A rhodium atom occupying an aluminum lattice site in Al2MgO4 spinel was studied in DFT-HSE06 (remark: this charge state isn't settled), where its minimum Rh–O interatomic distance in charge state +2 equals 1.93 Å, its displacement of Rh from the lattice site in charge state +2 equals 0.00 Å, its minimum Rh–O interatomic distance in charge state +1 equals 1.97 Å, its displacement of Rh from the lattice site in charge state +1 equals 0.01 Å, its minimum Rh–O interatomic distance in charge state 0 equals 2.02 Å and its displacement of Rh from the lattice site in charge state 0 equals 0.00 Å.